Calculated properties

Formula & Symmetry & Case & Method & Remark & Result \\
\hline
(-111)-oriented monoclinic HfO2 after surface hydroxylation (2.3 × 10¹⁴ terminal and 2.3 × 10¹⁴ bridging OH groups/cm²) & - & C atom (bonded to H and 2 C; one of 3 alike) of intact adsorbed pyridine, surface coverage 0.76 nm⁻² & HSE06 ΔSCF on r2SCAN+rVV10 geometries & not checked against measurements & ΔE_B(C 1s) vs. C bonded to H and 2 C in pyridine gas, averaged over 3 such atoms 0.00 eV \\
AlHCl* → AlH* + Cl* on Al/Ru-terminated RuAl(110) & - & - & rev-vdW-DF2 & this method puts whole depositions too far uphill & reaction energy for separately adsorbed reactants and products 0.63 eV \\
CSi & F-43m & interstitial F at the Si core of the 30° Shockley partial, Burgers vector 1/6⟨112⟩, line along ⟨110⟩, glide plane (111), core structure: glide set, with its core atoms paired along the line, one defect per 12.3 Å of line & HSE06 on r2SCAN geometries & the same calculation in r2SCAN missed its lab check in Si & defect–dislocation binding energy for q = +1, positive for attraction 3.60 eV \\
CH3OH* dissociation to CH3O* + H* on CH2CHCH2/Ru(0001) with 2.9 CH2CHCH2 species/nm² & - & supercell area of 1.02 nm² & r2SCAN+rVV10//rev-vdW-DF2 & the same calculation in rev-vdW-DF2 missed its lab check on clean surfaces' barriers & activation energy from the adsorbed reactant 0.50 eV; reverse barrier height, E_b,rev, from products at infinite separation on the surface 1.45 eV \\